rVV10 predicts that triclinic C12H12Br2Cl2CuN2 (P-1) (+1.5% biaxial strain in the (001) plane) has a theoretical E_gap of 0.7 eV.
r²SCAN gives orthorhombic Cd3STe2 (Imm2) a bulk modulus K of 46 GPa.
MACE-MPA-0 (machine-learned potential) gives cubic BaBiS3 (Pm-3m) a frequency of the lowest Γ-point optical mode (negative values denote imaginary frequencies) of -68.14 cm-1.
LDA predicts that rhombohedral Ti3Ag3Ir2 (R-3m) (remark: doubtful: it includes the strain energy of another functional's geometry) has an enthalpy of formation of -0.1 eV atom⁻¹.
r²SCAN predicts that In4BiAs2Sb (C222) (C222 order) has a volume per atom of 33 Å^3/atom.
PBEsol gives monoclinic ordered AlSe0.5S0.5 (P2/m) a crystal density of 2.795 g/cm3, an average nearest-neighbor distance of 2.346 Å, an a-axis lattice constant of 5.599 Å, a lattice parameter b of 3.702 Å, a unit-cell parameter c of 9.460 Å and a conventional unit cell angle β of 91.38 degrees.
v2-sregTM gives hexagonal Ni6ZnPb (P-6m2) a near-Fermi-level density of states (DOS, window half-width ≈ 0.2 eV) of 0.926 states/eV per atom, a spin polarisation in the vicinity of the Fermi level of -59.42 % and a largest local spin magnetic moment μ_spin of 0.269 Bohr magnetons.
PBEsol gives orthorhombic Ru4Cu3Ag2 (Imm2) (at 6 GPa) a volume per atom of 13 Å^3/atom.